{"formula": "Hf3P2S3", "sg": "P-62m", "xc": "PBE", "average DOS within approximately ±0.2 eV of the Fermi level [states/eV per atom]": 0.147}
{"formula": "W3Ag", "sg": "P2/m", "case": "uniaxial [010] strain of -3%", "xc": "r2SCAN", "average DOS within approximately ±0.2 eV of the Fermi level [states/eV per atom]": 0.565}